Calculated properties

PET-OMat-S (machine-learned potential) predicts that a Ti-on-Hf substitution (TiHf) in ordered Hf2Ge0.5Si0.5 [No. 124] (1 out of 16) has a substitution energy E_sub of 0.24 eV.